ZnCd3O4 (space group Pm-3m) / PBE (remark: doubtful: the cell and its end members may not have kept one structure) / mixing energy relative to CdO and ZnO in the Fm-3m structure: 67.55 meV per atom